Computed values

With hybrid DFT (HSE06), we obtain for the vacancy in Ge-I (at the measured lattice, charge -1, spin 1/2, about Cs symmetry, nucleus: Ge with 3 Ge at 2.49 Å, with the most spin) (remark: probably depends on the cell's size; sensitive to the k-mesh; rough, as it's sensitive to the k-mesh; the isotropic part lacks core polarization) an isotropic ⁷³Ge hyperfine constant of -181 MHz and a uniaxial part (A∥ − A_iso)/2 of the Ge-73 hyperfine tensor of -13.8 MHz.
With r²SCAN on HSE06 geometries, we obtain for a germanium–silicon divacancy in zinc-blende SiGe (F-43m) (an ordered alloy, charge -3, spin 1/2, about C1 symmetry, nucleus: Ge with 3 Si at 2.42 to 2.44 Å, with the most spin) (remark: sensitive to the k-mesh; the isotropic part lacks core polarization) an isotropic ⁷³Ge hyperfine constant of -176 MHz and a uniaxial part (A∥ − A_iso)/2 of the Ge-73 hyperfine tensor of -10.8 MHz.
With r²SCAN on HSE06 geometries, we obtain for a missing Ge atom in argutite (GeO2) (charge -3, spin 1/2, about C1 symmetry, nucleus: Ge with 6 O at 1.86 to 1.92 Å, 1.92 Å from the atom with the most spin) (remark: the isotropic part lacks core polarization) an isotropic ⁷³Ge hyperfine constant of 10.8 MHz and a uniaxial part (A∥ − A_iso)/2 of the Ge-73 hyperfine tensor of 0.29 MHz.